Compound  Symmetry  Case  Functional  Remark  Result
NiSi  Pnma, No. 62  0.2 at% Ni above stoichiometry  RPBE + dilute-defect thermodynamics  the same calculation in r2SCAN missed its lab check on diffusion in compounds; a lower path may exist  effective activation energy at 300 °C of diffusion by the Ni vacancy, formation plus migration (along c) 4.26 eV; effective activation energy at 300 °C of diffusion by the Ni antisite-vacancy pair, formation plus migration (along c) 2.04 eV; effective activation energy at 300 °C of diffusion by the Si antisite-vacancy pair, formation plus migration (along c) 7.61 eV; effective activation energy at 300 °C of diffusion by the divacancy, formation plus migration (along c) 3.09 eV
quartz (SiO2)  P3221, No. 154  B–C complex (BSi–CO), charge 0, C1 symmetry, local vibrational mode: the 3rd highest of 3, in a phonon gap  r²SCAN  may lie within the host's longitudinal optical band  share of the mode's kinetic energy (on a nearby Si, the higher in share of 2 such) 0.23; share of the mode's kinetic energy (on an O 1.36 Å from the defect's B) 0.18; share of the mode's kinetic energy (on an O 1.35 Å from the defect's B) 0.16; share of the mode's kinetic energy (on a nearby Si, the lower in share of 2 such) 0.15; share of the mode's kinetic energy (on the defect's B) 0.14; share of the mode's kinetic energy (on the defect's C) 0.02
electron-impact cracking of RuO(OH) gas to Ru(OH)⁺ + O + 2e⁻  -  -  ωB97M-V//ωB97X-D3(BJ)  not checked against measurements; unsure, as CCSD(T) disagrees; a ground state's spin is unsure  thermochemical threshold energy at 0 K 12.76 eV
hydroxylated m-ZrO2(-111), bridging OH coverage 4.5 nm⁻²  -  bis(tert-butylimido)bis(dimethylamido)molybdenum adsorbed, 1.33 nm² periodic slab model  HSE06-D3(BJ)//r2SCAN+rVV10  not checked against measurements; includes a rearrangement of the surface  molecular adsorption energy (negative if bound) -2.44 eV
surface dissociation step AlClI3* + * → AlI3* + Cl* on Al/Ni-terminated NiAl(110)  -  -  optB88-vdW//rev-vdW-DF2  the same calculation in rev-vdW-DF2 missed its lab check; an adsorbate has partly split; no saddle was found on the path  energy of the proposed path's top above the adsorbed reactant 0.73 eV
Si-H bond cleavage in Si(SiH3)F2-H (Si cluster model) by aqueous HF  -  3 additional explicit H₂O, etchant at 1 mol L⁻¹, associative reaction path  B3LYP-D4/C-PCM  this method missed its lab check  Gibbs energy rise at 25 °C (between the two points that set ωB97M-V's barrier) 63.9 kJ/mol
bixbyite In2O3  Ia-3  C on O's site next to Mo on In's site, charge +1, C1 symmetry, local vibrational mode: the only one, mainly a stretch of Mo-C  PBEsol at r2SCAN's lattice  its lab check passed, but had no case like this  harmonic wavenumber 957 cm-1
MoSi2  I4/mmm  free-standing 0.39 nm thick (001) film, 3 atomic layers, both faces Si-terminated and cut 1.29 Å above the next Mo layer  r²SCAN  the relaxation wasn't fully converged; magnetic here, unlike the bulk, perhaps spuriously; functionals differ widely on its moments  largest atomic magnetic moment 0.62 μB; lowest atomic magnetic moment (negative if opposed to the largest) 0.08 μB; net sum of the atomic magnetic moments (per 3-atom cell) 0.78 μB
amorphous In-Ga-O with In:Ga = 2:1  -  In atom (bonded to 6 O; 3.56 Å from the defect) at interstitial H (charge -1; as H on metal; nearest metals In at 1.8 Å, In at 2.2 Å, In at 2.5 Å, In at 3.0 Å and In at 3.2 Å)  r²SCAN  not checked against measurements; a learned potential made the glass; usually not the lowest form at this charge; includes a lasting rearrangement of the glass; without the cell's charged background, about 0.2 eV higher per unit of positive charge; with the core hole its sign may differ  initial-state In 1s binding-energy shift (relative to its element's mean in the defect-free film) 0.35 eV; initial-state In 1s binding-energy shift (relative to the same atom without the defect) -0.03 eV
α-AlF3(01-12) at its fivefold site  -  reaction Al* + 3 F* + 2 SiBr4(g) → Al vacancy + AlFBr2(g) + 2 SiFBr3(g) at a top Al atom (originally bonded to 5 F), 1.92 nm² cell  rev-vdW-DF2//r2SCAN+rVV10  r2SCAN+rVV10 missed its lab check on which materials etch  overall reaction energy per atom removed 4.29 eV
isolated Se⁰–Hf⁰ atom pair  -  lowest electronic state located, positive if the negative end points away from Hf  scalar-relativistic r2SCAN  -  dipole moment (0.8 Å apart) 2.29 D; dipole moment (0.9 Å apart) -0.58 D; dipole moment (1 Å apart) -0.19 D; dipole moment (1.1 Å apart) -1.84 D; dipole moment (1.2 Å apart) -1.95 D; dipole moment (1.3 Å apart) -0.68 D
gas-phase reaction cyclo[C(CH3)(SiI3)CHCHCHCH] → MeCp + SiI3  -  -  a collision-limit estimate on r2SCAN-D4//PBE0-D3(BJ) with Lindemann falloff  not checked against measurements  log10 of an upper bound on the rate constant in s⁻¹ (300 °C, in 100 Pa of N2) 0.2
(Al_Hf, V_O) defect pair at the 180° domain wall parallel to (010) in the polar orthorhombic Pca2₁ phase of Hf0.5Zr0.5O2  -  tetragonal distortion in antiphase across a Pbca-like boundary, polar layers not offset, cation planes alternating along the c axis, net charge +1, pair at nonpolar parent coordinates (0, 0, 0) and (-0.25, -0.25, 0.25), O site of coordination number 3, 53 Å² of boundary per pair, boundary motion with O traversing the cation plane  r2SCAN on r2SCAN+rVV10 geometries  not checked against measurements; uncorrected for its images' field, which can attract the wall  barrier for the wall to step through the defect (easier direction) 0.487 eV; barrier for the wall to step through the defect (harder direction) 0.496 eV; highest overall climb for the wall to pass the defect (easier direction) 1.044 eV; highest overall climb for the wall to pass the defect (harder direction) 1.083 eV
the 180° domain wall on (11-20) in wurtzite Zn0.833Ca0.167O  -  the armchair inversion boundary, one random arrangement of 240 sites  LDA on r2SCAN+rVV10 geometries  not checked against measurements  wall energy 179 mJ/m²; mean barrier for the wall to move one step, held flat 118 mJ/m²
Ru(dmpd)2 adsorbed on Ru(0001) precovered with 10.1 H per nm²  -  1.59 nm² cell, dmpd: 2,4-dimethylpentadienyl  rev-vdW-DF2  the search may have missed a lower arrangement of the layer  net Bader charge on the adsorbate -0.06 e; work function change on adsorption -1.35 eV; highest harmonic wavenumber of the adsorbate 3092 cm-1
NbAs  I41md, No. 109  free-standing (001) slab, 0.59 nm thick,, ordered adsorption of 8.3 H atoms per nm² on the top Nb face of an asymmetrically terminated film 4 atomic layers thick, current flow at 300 K along the in-plane <100> direction that conducts less, from projections on atom-centered spheres  r²SCAN  magnetic here, unlike the bulk, perhaps spuriously; functionals differ widely on its moments; very sensitive to the Fermi level  share of the ballistic conductance (on the adsorbed H) 0.3 %; share of the ballistic conductance (layer 1 from the top, Nb) 51.5 %; share of the ballistic conductance (layer 2 from the top, As) 5.5 %; share of the ballistic conductance (layer 3 from the top, Nb) 27.8 %; share of the ballistic conductance (layer 4 from the top, As) 14.8 %
clean germanium (001) 2×1 surface under an equibiaxial in-plane strain of +1.5%  -  reaction GeH4(g) → GeH3* + H* (dissociative adsorption) at the two atoms of one dimer (bare Ge and bare Ge), 2.64 nm² simulation cell  RPBE//r2SCAN+rVV10  r2SCAN+rVV10 missed its lab check on barriers  activation barrier (from the adsorbed state) 0.51 eV; transition-state energy (relative to the separated reactants) 0.69 eV; reverse barrier 1.66 eV; overall barrier (largest rise from any state to a later one) 0.69 eV
Co (0001), bare  -  reaction Ru(tmm)(CO)3 → Ru(tmm)(CO)2* + CO* (Ru(tmm)(CO)3 = tricarbonyl(trimethylenemethane)ruthenium) at a full inhibitor layer of ethanol (bound by EtOH → C2H5O* + ½ H2; 5.4 per nm²), less one molecule per cell,, 1.47 nm² supercell, gas pressure 10 Pa  transition-state theory on optB88-vdW//r2SCAN+rVV10  not checked against measurements; from a constrained structure, not a true saddle; the reference layer relaxed to a lower form; the top may be a constrained point on the way into the layer; with estimated vibrations  log10 of the rate constant of the reaction from the adsorbed state in s⁻¹ (250 °C) 0.6
solid C12H28GeN2S3 (SMILES CN(C)CC(C)(C)[S][Ge]1([S-])[S]C(C)(C)C[N+]1(C)C)  -  4 formula units per primitive cell of the P21/c molecular crystal  rev-vdW-DF2  -  density 1.451 g/cm³; lattice constant along the unique axis 18.998 Å
1L MoS2 covered by amorphous Al2O3  -  S atom (bonded to 3 Mo at 2.38 to 2.40 Å; 3.2 Å from the defect's centre; 1.5 Å into the monolayer MoS2 from the interface) at an O dangling bond (backed by one Al) (charge -1; 1.3 Å into the amorphous Al2O3 from the interface) in a stack  PBEsol ΔSCF on HSE06+D3(BJ) geometries  atoms' shifts narrowly missed their lab check; one small model of the interface  core-level S 2p binding-energy shift (relative to the same atom without the defect) -0.25 eV; initial-state part of the S 2p shift (relative to the same atom without the defect) -0.24 eV; final-state (screening) part of the S 2p shift (relative to the same atom without the defect) -0.01 eV
gaseous SeH(OtBu)  -  name: (tert-butoxo)hydridoselenium  ωB97X-D3(BJ)  -  Hirshfeld charge on the Se atom 0.08 e; Hirshfeld charge on the lone H on the central Se 0.03 e; Hirshfeld charge on the tert-butoxo ligand -0.11 e
substrate-free alpha-Al2O3 film (R-3c corundum) with (01-12) orientation and 5 layers of cations  -  hkl relative to a 4.8 Å × 4.8 Å × 13.0 Å cell, unpassivated  r2SCAN+rVV10  not checked against measurements  mean bond length of O bound to 3 cations (at the face with the lower vacuum level) 1.85 Å; mean Bader charge of O bound to 3 cations (at the face with the lower vacuum level) -1.65 e; mean bond length of O bound to 4 cations (at the face with the lower vacuum level) 1.93 Å; mean Bader charge of O bound to 4 cations (at the face with the lower vacuum level) -1.68 e
gaseous CoH2Cl  -  name: chlorodihydridocobalt  r2SCAN-D4//ωB97X-D3(BJ)  a ground state's spin is unsure; a species has a lower, rearranged form  electronic energy of the quintet relative to the singlet 0.10 eV
Si-doped zinc-blende Al0.67Sc0.33N (6.25% of cation sites) with 2.08% compensating cation vacancies  -  unstressed, disorder represented by a single Al28Sc16Si3N48 quasirandom cell  GGA-PBEsol  not checked against measurements  lattice constant a 4.525 Å
formation of WH(O)(SiH3O)Cl2 from WO2Cl2 and SiH4 via gas-phase addition  -  -  PW6B95-D3(BJ)//ωB97X-D3(BJ)  not checked against measurements  activation enthalpy at 298 K (from separated reactants, singlet path) 56.9 kJ/mol
gas-phase dissociative ionization e⁻ + GeMe3(NMe2) → GeMe3⁺ + NMe2 + 2 e⁻  -  -  ωB97M-V//ωB97X-D3(BJ)  not checked against measurements  thermochemical threshold energy at 0 K 9.47 eV
wurtzite ZnO  P63mc, No. 186  vacancy–H complex (v_Zn–H_i), charge 0, spin 1/2, about C1 symmetry, nucleus: O with 3 Zn at 1.90 to 1.91 Å, 3.46 Å from the atom with the most spin, mean of 2 alike  DD-PBE0 on HSE06 geometries  -  isotropic ¹⁷O hyperfine coupling a -3.14 MHz; axial ¹⁷O hyperfine coupling b (A∥ = a + 2b) -3.67 MHz; quadrupole coupling eQVzz/h of ¹⁷O 2.87 MHz; net spin on the atom (in its Voronoi cell) 0.021 electrons
amorphous indium gallium zinc oxide with an atomic ratio of In:Ga:Zn = 1:1:2  -  O atom (bonded to 1 In, 1 Ga and 1 Zn at 1.82 to 2.11 Å), defect-free, melt-quenched sample 5  r2SCAN with semicore states  such values missed their lab check; a learned potential made the glass  quadrupole coupling C_Q of ¹⁷O 4.50 MHz
cubic AlP  -  C substituting for P (CP)  r2SCAN with HSE06 band edges  this method missed its lab check  highest stable charge 0.00 e; lowest stable charge -1 e
layered hexagonal (held flat) Al0.67Sc0.33N with La on 16.7% of the cation sites  -  clamped to the wurtzite phase's (0001) plane at -1% biaxial strain, one quasi-random Al24Sc16La8N48 cell  r2SCAN+rVV10  -  mean Bader charge of Al 2.48 e; mean Bader charge of Sc 1.86 e; mean Bader charge of La 1.76 e; mean Bader charge of N -2.15 e
amorphous In-Ga-O with In:Ga = 3:1  -  O atom (bonded to 4 In at 2.08 to 2.38 Å), defect-free, melt-quenched sample 3  r2SCAN with semicore states  such values missed their lab check; a learned potential made the glass  quadrupole coupling C_Q of ¹⁷O 3.33 MHz
AlN (wurtzite), In content 8.33% of cation sites  -  film orientation (0001), biaxial strain -1%, one Al44In4N48 SQS, switching path: uniform, via layered hexagonal  GGA-PBEsol  not checked against measurements  switching barrier 516.1 meV per formula unit; energy of the reversed state relative to the start, with the dopants left in place 0.0 meV per formula unit; spontaneous polarization (half the charge switched along c) 136.5 μC/cm²